{"compound": "Mg8LaCa3", "space_group": "R3m", "method": "DFT (r2SCAN)", "unscreened free-carrier plasma energy ħω_p [eV]": 3.17, "lowest principal unscreened plasma frequency [eV]": 3.06, "lowest bulk plasmon energy [eV]": 10.21, "quasi-static Q_LSPR (−ε1/ε2) at 633 nm": 1.7, "percentage of solar radiation absorbed by an opaque slab [%]": 25, "luminous transmittance of a 10 nm thick film [%]": 45}
{"compound": "NpNa2K2O4", "space_group": "C2/m", "method": "r²SCAN+U", "Np-projected spin moment magnitude from a calculation with spin-orbit coupling [μB]": 2.46, "total spin magnetization with SOC [μB per formula unit]": 2.86}
{"compound": "RbSrUO4", "space_group": "I4mm", "method": "r²SCAN+U shifted to the HSE06 gap", "photon energy at which the direct absorption coefficient reaches 1 μm⁻¹ [eV]": 5.21, "calculated absorption onset relative to the band gap [eV]": 1.52, "photon energy at which the direct absorption coefficient reaches 10 μm⁻¹ [eV]": 5.62, "α_dir(589 nm) [per μm]": 0.00, "ideal solar cell efficiency for a 0.5 μm thick absorber with direct absorption only [%]": 0.0}
{"compound": "Co3Ti5", "space_group": "P63/mcm", "method": "DFT (r2SCAN)", "magnetization [T]": 0.085, "spin polarisation P(EF) [%]": 8}
{"compound": "CuZrGeAs", "space_group": "P4/nmm", "method": "DFT (r2SCAN)", "resistivity × MFP, worst axis [×10⁻¹⁶ Ω m²]": 83.2}
{"compound": "Ga6PdMg2", "space_group": "C2/m", "method": "DFT (r2SCAN)", "L* value": 89, "a* value": -1, "color parameter b*": 1, "CIELAB chroma": 1}
{"compound": "Sc5Mo", "space_group": "Cm", "method": "DFT (r2SCAN)", "average QTAIM charge of Sc [e]": 0.68, "average QTAIM charge of Mo [e]": -3.42}
{"compound": "Ca2MgIr2Sn3", "space_group": "Cm", "method": "DFT (r2SCAN)", "N(EF) with SOC [per eV per atom]": 0.42}